At the r2SCAN+U level, Sr2MnF6 (#136) shows a formation energy from the elements of -3.72 eV/atom.

According to r2SCAN+rVV10, BaEuAg2As2 (#164) has a formation energy from the elements of -0.94 eV/atom.

At the r2SCAN meta-GGA level, ErRhSi (#62) shows a formation energy from the elements of -1.15 eV/atom.

According to r2SCAN meta-GGA, Ba2Au3Ga (#69) has a formation energy from the elements of -0.73 eV/atom.